Calculated properties

## cubic Fr₂NaAsBr₆ [Fm3̄m, no. 225], phosphorus replacing arsenic (PAs), 1 in 4
PET-MAD-S 1.6 (machine-learned potential) results
substitution energy: 0.88 eV

## Pt7Ag5 [Pmm2], Zn substituting for Pt (site 1 of 5), 1 in 21
HSE06 results
substitution energy: -1.09 eV